We ran PBEsol on HgMg2S2Te (P3m1) and found that its ΔHf is -0.84 eV per atom. We ran PBEsol on InPd4BiSb2 (P1) and found that its volume per atom is 20.4 Å3/atom. We ran HSE06 on Ni2PtAl3 (P3m1) (-1% biaxial strain in the (10-10) plane) and found that its computed bandgap is 0.00 eV. We ran r2SCAN on Ti2PtNiSi2 (R3m) and found that its optical absorption threshold at 10 per micron is 1.595 eV, its spectral reflectance at 589 nm is 54.84 %, its refractive index at 589 nm is 5.805, its k at 589 nm is 2.259, its refractive index at 193 nm is 2.020 and its k at 193 nm is 2.389. We ran SevenNet-0 (machine-learned potential) on SrIn2SnO6 (R-3) and found that its G_Hill is 41.74 GPa, its aggregate Young's modulus Y (VRH) is 108.3 GPa, its C11 is 206.5 GPa, its C12 is 87.77 GPa, its C13 is 42.09 GPa and its C33 is 107.1 GPa. We ran PET-OMat-S (machine-learned potential) on BaInP (P63/mmc) and found that its ΔHf is -0.51 eV per atom. When Au2InPd7Sn2 (Cm) is calculated with v2-sregTM, the D(E) averaged from about 0.4 eV below to about 0.4 eV above EF is 0.424 states/eV per atom. We ran SevenNet-l3i5 (machine-learned potential) on Sc5Hf3C8 (R-3m) (remark: without LO-TO splitting) and found that its top zone-centre optical mode is 684 1/cm. We ran HSE06 on InGaAs2 (Cmmm) and found that its D(E) averaged from about 0.2 eV below to about 0.2 eV above EF is 0.409 states/eV per atom. When Ta6WMo (Pmmm) is calculated with EAM (force field), the volume per atom is 17.3 Å3/atom. We ran LDA on VGa2 (Fddd) (remark: doubtful: it includes the strain energy of another functional's geometry) and found that its ΔHf is -0.05 eV per atom. When Ag7Ni (C2/m) is calculated with PBEsol, the Debye temperature (elastic) is 245.2 K.